## fully NH-covered TiN(111), with NH on the N sites that continue the bulk lattice, surface N atom (bonded to 3 Ti, and to Zr of the adsorbate; level with the adsorbate-free surface's top heavy atom) beside the adsorbed product of the step N-H* + Zr(NMe2)4 → N-Zr(NMe2)3* + HNMe2, at a coverage of 1.08/nm²
r²SCAN ΔSCF on r²SCAN+rVV10 geometries results
remark: its lab check passed, but had no case like this; an idealized termination; the product may have lower forms
N 1s BE (vs. EF, one-point calibration to experiment): 395.88 eV
nitrogen 1s core-electron binding energy shift (ΔCEBE) from the same level in the substrate: -1.34 eV
initial-state contribution to the N 1s core-level shift relative to the substrate peak: -1.32 eV
relaxation contribution to the N 1s chemical shift with respect to the substrate peak: -0.02 eV

## bare Pt(111), N atom (in N2; bonded to N, and to Pt of the surface) of reacted N2O (split into N2 (on Pt) and O (on Pt)), coverage 0.94 per nm²
PBEsol ΔSCF on r²SCAN+rVV10 geometries results
remark: other products may be lower
N 1s BE (vs. EF, one-point calibration to experiment): 400.73 eV

## clean Rh(111) surface, N atom (in C4H10NSi; bonded to 2 C and Si) of reacted SiH3(NEt2) (split into C4H10NSi (on Rh) and 3 × H (on Rh)), at a coverage of 1.01/nm²
r²SCAN ΔSCF on r²SCAN+rVV10 geometries results
remark: its lab check passed, but had no case like this; other products may be lower
N 1s BE (vs. EF, one-point calibration to experiment): 398.06 eV

## clean AlN(10-10) slab, surface N atom (bonded to 4 Al; 0.1 Å below the adsorbate-free surface's top heavy atom) beside intact adsorbed W(CO)6, at a coverage of 1.08/nm²
PBEsol ΔSCF on r²SCAN+rVV10 geometries results
remark: its lab check passed, but had no case like this; at best metastable, as a reacted form is lower; a bond of the surface opens
EB(N 1s) (adsorbate-free surface E_vac = 0, calibrated to one experimental line): 401.32 eV
nitrogen 1s core-electron binding energy shift (ΔCEBE) from the same level in the substrate: -0.03 eV

## clean Mo(110) surface, N atom (in C10H24N3W; bonded to C and W, and to Mo of the surface) of reacted W(NtBu)2(NMe2)2 (split into C10H24N3W (on Mo) and C2H6N (on Mo)), at a coverage of 0.65/nm²
RPBE ΔSCF on r²SCAN+rVV10 geometries results
remark: its lab check passed, but had no case like this; other products may be lower
N 1s BE (vs. EF, one-point calibration to experiment): 397.33 eV

## (0001)-oriented β-Si3N4 with surface concentrations of 6.0 × 10¹⁴ OH/cm² and 6.0 × 10¹⁴ NH/cm², surface N atom (bonded to 2 H and 2 Si; donating 2 H bonds to O; 1.3 Å below the adsorbate-free surface's top heavy atom) beside intact adsorbed AlCl3, at a coverage of 0.67/nm²
HSE06 ΔSCF on r²SCAN+rVV10 geometries results
remark: its lab check passed, but had no case like this; the surface is metastable, as it has a lower form; a bond of the surface opens
EB(N 1s) (adsorbate-free surface E_vac = 0, calibrated to one experimental line): 405.70 eV
nitrogen 1s core-electron binding energy shift (ΔCEBE) from the same level in the substrate: 2.80 eV

## bare cubic TaN(100), distorted, N atom (bonded to 2 C and Si) of intact adsorbed SiH3(NiPr2), coverage 0.65 per nm²
PBEsol ΔSCF on r²SCAN+rVV10 geometries results
remark: its lab check passed, but had no case like this; the thin slab distorts; the surface is metastable, as it has a lower form; the slab is probably too thin, so it may be 0.4 eV off; at best metastable, as a reacted form is lower; the hole is probably overscreened in this small cell
N 1s BE (vs. EF, one-point calibration to experiment): 399.09 eV
nitrogen 1s core-electron binding energy shift (ΔCEBE) from the same level in the substrate: 0.45 eV

## hydroxylated (-111) facet of m-HfO2 bearing 2.3 terminal and 2.3 bridging OH groups plus 2.3 adsorbed H2O per nm², N atom (bonded to 2 C and Hf; N-C 1.45 Å, N-Hf 2.07 Å; one of 2 alike) of intact adsorbed Hf(NMe2)4, at a coverage of 0.76/nm²
PBEsol ΔSCF on r²SCAN+rVV10 geometries results
remark: its lab check passed, but had no case like this; at best metastable, as a reacted form is lower; a bond of the surface opens
EB(N 1s) (adsorbate-free surface E_vac = 0, calibrated to one experimental line): 402.35 eV

## (001)-oriented anatase TiO2 after surface hydroxylation (4.7 × 10¹⁴ terminal OH groups/cm²), N atom (in C4H12NSi; bonded to 2 C and Si) of the adsorbed product of the step O-H* + SiH2(NEt2)2 → O-SiH2(NEt2)* + HNEt2, at a coverage of 0.78/nm²
PBEsol ΔSCF on r²SCAN+rVV10 geometries results
remark: its lab check passed, but had no case like this; the real surface's full reconstruction is left out; the product may have lower forms
EB(N 1s) (adsorbate-free surface E_vac = 0, calibrated to one experimental line): 403.49 eV

## Si(100)-(2×1), with one Cl on each dimer atom, N atom (in C6H18AlN3; bonded to 2 C and Al, and to Si of the surface) of reacted Al(NMe2)3 (turned into C6H18AlClN3 (with Cl from the slab, on Si)), coverage 0.85 per nm²
HSE06 ΔSCF on r²SCAN+rVV10 geometries results
remark: its lab check passed, but had no case like this; other products may be lower
EB(N 1s) (adsorbate-free surface E_vac = 0, calibrated to one experimental line): 404.65 eV

## α-cristobalite SiO2(101) at a surface fluorine coverage of 4.9 nm⁻², N atom (bonded to 2 H and N) of intact adsorbed N2H4, at a coverage of 0.61/nm²
HSE06 ΔSCF on r²SCAN+rVV10 geometries results
remark: its lab check passed, but had no case like this
EB(N 1s) (adsorbate-free surface E_vac = 0, calibrated to one experimental line): 407.25 eV

## hydroxylated alpha-phase Al2O3 (0001) with 15.3 × 10¹⁴ bridging OH groups per cm², N atom (in a molecule with no bond to the surface; bonded to 2 C and W; one of 2 alike) of intact adsorbed W(NtBu)2(NMe2)2, at a coverage of 0.73/nm²
PBEsol ΔSCF on r²SCAN+rVV10 geometries results
remark: its lab check passed, but had no case like this
EB(N 1s) (adsorbate-free surface E_vac = 0, calibrated to one experimental line): 402.76 eV